When the reaction SiH4(g) → SiH3* + H* (dissociative adsorption; SiH3 goes to the Ga adatom and H to the N rest atom) at an adatom and the nearest rest atom (bare Ga and bare N) on clean GaN(000-1)-2×2 with Ga adatoms (1.05 nm² cell) is calculated with r2SCAN+rVV10 (remark: not checked against measurements), the adsorption energy before reaction (negative if bound) is -0.45 eV and the reaction energy (from the separated reactants to the product) is -3.03 eV.

When the reaction Si-H* + Hf(NEtMe)4 → Si-Hf(NEtMe)3* + HNEtMe (ligand exchange on a hydrogen-ended surface) on H-covered Si(100)-(2×1) at 1 ML (one H per dimer atom) (1.18 nm² supercell) is calculated with r2SCAN+rVV10 (remark: not checked against measurements), the adsorption energy before reaction (negative if bound) is -0.81 eV, the reaction energy (from the separated reactants to the separated products) is 0.02 eV, the reaction energy (from the separated reactants to the separated products, at the best site found) is -0.25 eV, the reaction energy (from the separated reactants to the adsorbed products, before desorption) is -0.35 eV and the desorption energy of the gaseous product is 0.37 eV.

We ran RPBE//r2SCAN+rVV10 on the reaction O-H* + Ta(NMe2)5 → O-Ta(NMe2)4* + HNMe2 (first ligand exchange) on amorphous HfO2 with 6.7 OH per nm² (1.19 nm² cell) (remark: not checked against measurements; a more strongly bound state lies off this path; one patch of a glass that a learned potential made) and found that its adsorption energy before reaction (negative if bound) is 0.56 eV.

We ran r2SCAN+rVV10 on the etch step (*N)Si(OH)3 + H2O(g) → *NH + Si(OH)4(g) (H2O breaking the last Si-N back bond; once the site has reacted with 2 H2O) on amorphous Si3N4 with NH2 and NH surface densities of 4.3 and 4.3 nm⁻² (Si site with initial Si-O bond lengths of 1.62, 1.64 and 1.64 Å and Si-N of 1.75 Å, cleavage of the 1.75 Å bond, 1.16 nm² surface cell) (remark: not checked against measurements; one patch of a glass that a learned potential made; one site of one small amorphous model; the surface is metastable, as it has a lower form) and found that its adsorption energy before reaction (negative if bound) is -0.51 eV.

When the reaction AsH3(g) → AsH2* + H* (dissociative adsorption) at the two atoms of one dimer (bare Ge and bare Ge) on 2×1-reconstructed clean Ge(001) (2.56 nm² supercell) is calculated with RPBE//r2SCAN+rVV10 (remark: not checked against measurements), the adsorption energy before reaction (negative if bound) is -0.20 eV and the reaction energy (from the separated reactants to the product) is -1.01 eV.

We ran HSE06-D3(BJ)//r2SCAN+rVV10 on the reaction Hf-O-H* + GaMe3 → Hf-O-GaMe2* + CH4 (next cycle's ligand exchange; following O-H* + HfCl4 → O-HfCl3* + HCl and then O-HfCl3* + H2O → O-HfCl2(OH)* + HCl and then O-HfCl2(OH)* + H2O → O-HfCl(OH)2* + HCl and then O-HfCl(OH)2* + H2O → O-Hf(OH)3* + HCl; the grafted Hf is bonded to one O and one OH of the surface) on OH-terminated α-cristobalite SiO2(101), 4.9 single SiOH/nm² (1.63 nm² supercell) (remark: not checked against measurements) and found that its adsorption energy before reaction (negative if bound) is -0.87 eV, its reaction energy (from the separated reactants to the separated products) is -1.40 eV, its reaction energy (from the separated reactants to the separated products, at the best site found) is -1.51 eV, its reaction energy (from the separated reactants to the adsorbed products, before desorption) is -1.52 eV and its desorption energy of the gaseous product is 0.12 eV.

We ran ωB97M-V//r2SCAN+rVV10 on the reaction C2H4(g) → C2H4* (addition to dangling bonds; one C atom bonds to the bare site) at a bare C atom on otherwise H-terminated diamond (111) surface (neighbouring C atom carrying H, lateral cell area 0.88 nm²) (remark: not checked against measurements) and found that its adsorption energy before reaction (negative if bound) is -0.23 eV and its reaction energy (from the separated reactants to the product) is -0.67 eV.

When the reaction PH3(g) → PH2* + H* (dissociative adsorption) at the two atoms of one dimer (bare Si and bare Si) on clean Si(001)-2×1, with one C atom in the nearest like top site that isn't bonded to the site (2.36 nm² cell) is calculated with HSE06-D3(BJ)//r2SCAN+rVV10 (remark: not checked against measurements), the adsorption energy before reaction (negative if bound) is -1.37 eV and the reaction energy (from the separated reactants to the product) is -2.44 eV.

When the reaction BH3(g) → BH2* + H* (dissociative adsorption; BH2 goes to the Ge atom and H to the Si atom) at the two atoms of one dimer (bare Si and bare Ge) on clean 2×1 surface of pseudomorphic Si0.75Ge0.25(001) with the Si in-plane lattice parameter (in-plane strain −1.0%) (2.36 nm² supercell) is calculated with RPBE//r2SCAN+rVV10 (remark: not checked against measurements; one random arrangement of the alloy), the adsorption energy before reaction (negative if bound) is -1.26 eV.

We ran r2SCAN+rVV10 on the reaction O-H* + ZrCp(NMe2)3 → O-Zr(C5H5)(NMe2)2* + HNMe2 (first ligand exchange) on hydroxylated monoclinic ZrO2(001) with 7.5 bridging OH/nm² (1.07 nm² supercell) (remark: not checked against measurements) and found that its adsorption energy before reaction (negative if bound) is -1.38 eV, its reaction energy (from the separated reactants to the separated products) is -1.69 eV, its reaction energy (from the separated reactants to the separated products, at the best site found) is -2.36 eV and its reaction energy (from the separated reactants to the adsorbed products, before desorption) is -1.48 eV.

We ran rev-vdW-DF2//r2SCAN+rVV10 on the reaction Si2H6(g) → Si2H5* + H* (dissociative adsorption; Si2H5 goes to the Ge atom and H to the Si atom) at the two atoms of one dimer (bare Ge and bare Si) on 2×1-reconstructed clean Ge(001) (2.56 nm² supercell) (remark: not checked against measurements) and found that its adsorption energy before reaction (negative if bound) is -0.49 eV and its reaction energy (from the separated reactants to the product) is -1.76 eV.

When the ligand transfer F* + AlH(CH3)2 → H* + AlF(CH3)2, which hands H to the added Al atom (originally bonded to 5 F) on α-AlF3(01-12) with an added AlF3 monomer (1.92 nm² supercell) is calculated with RPBE//r2SCAN+rVV10 (remark: not checked against measurements), the adsorption energy before reaction (negative if bound) is -1.46 eV and the reaction energy (from the separated reactants to the separated products) is -0.29 eV.

When the reaction RuCp2 → Ru(C5H5)* + C5H5* (dissociative adsorption) on unpassivated Al(111) surface (1.10 nm² supercell) is calculated with RPBE//r2SCAN+rVV10 (remark: not checked against measurements), the adsorption energy before reaction (negative if bound) is 0.16 eV, the reaction energy (from the separated reactants to the product) is 0.04 eV and the reaction energy (from the separated reactants to the product, at the best site found) is -0.21 eV.

When the reaction BH3(g) → BH2* + H* (dissociative adsorption) at the two atoms of one dimer (bare Si and bare Si) on clean Si(001)-(2×1) with a subsurface Ga atom under the reaction site (2.36 nm² supercell) is calculated with r2SCAN+rVV10 (remark: not checked against measurements), the adsorption energy before reaction (negative if bound) is -2.20 eV and the reaction energy (from the separated reactants to the product) is -2.11 eV.

We ran RPBE//r2SCAN+rVV10 on the etch step CHF3(g) → CF2 (near the surface, with no covalent bond to it) + F (on 1 Al) + H (on 1 O) (CHF3 breaking its C-F bond) on adsorbate-free α-Al2O3(0001) (1.37 nm² supercell) (remark: not checked against measurements) and found that its adsorption energy before reaction (negative if bound) is -0.18 eV and its reaction energy (from the separated reactants to the product) is 0.26 eV.

When the ligand transfer F* + SiCl2(CH3)2 → Cl* + SiFCl(CH3)2, which hands Cl to a top In atom (originally bonded to 6 F) on InF3(01-12) (1.17 nm² supercell) is calculated with rev-vdW-DF2//r2SCAN+rVV10 (remark: not checked against measurements), the adsorption energy before reaction (negative if bound) is -0.38 eV, the reaction energy (from the separated reactants to the separated products) is -0.77 eV, the reaction energy (from the separated reactants to the adsorbed products, before desorption) is -1.10 eV and the desorption energy of the gaseous product is 0.32 eV.

We ran rev-vdW-DF2//r2SCAN+rVV10 on the reaction Pt(MeCp)Me3 → C9H15Pt* + H* (dissociative adsorption) on Ru(0001) with O adatoms occupying one in four hcp hollows in a (2×2) array (1.01 nm² supercell) (remark: not checked against measurements) and found that its adsorption energy before reaction (negative if bound) is -1.00 eV, its reaction energy (from the separated reactants to the product) is -0.20 eV and its reaction energy (from the separated reactants to the product, at the best site found) is -0.55 eV.

When the reaction SiH2Cl2(g) → SiHCl2* + H* (dissociative adsorption; SiHCl2 goes to the P atom and H to the Si atom) at the two atoms of one dimer (bare Si and bare P) on 2×1-reconstructed clean Si(001) (2.36 nm² supercell) is calculated with r2SCAN+rVV10 (remark: not checked against measurements), the adsorption energy before reaction (negative if bound) is -0.46 eV and the reaction energy (from the separated reactants to the product) is -1.53 eV.